First-principles data

[transition-state theory on optB88-vdW//r²SCAN+rVV10 (no better than guessing on published processes)] bare Ru(0001) versus amorphous Si₃N₄ with 4.3 NH₂ and 4.3 NH per nm², initial uptake of bis(ethylcyclopentadienyl)ruthenium after the inhibitor 1,2,4-triazole (100 Pa; a layer with a one-molecule gap in each cell wherever it stays), precursor pressure at the surface 10 Pa (remark: r2SCAN+rVV10 missed its lab check on sticking probabilities; first steps on ideal surfaces, not a film's selectivity; one patch of a glass that a learned potential made; the slab has a lower form; this approach missed its lab check on selectivity; uptake on Ru(0001) may be too high; uptake on Si3N4 is rough): log10 of the ratio of the uptake rate on Ru(0001) to that on Si₃N₄ at 150 °C = 20.4, log10 of the ratio of the uptake rate on Ru(0001) to that on Si₃N₄ at 250 °C = 17.2, log10 of the ratio of the uptake rate on Ru(0001) to that on Si₃N₄ at 350 °C = 18.2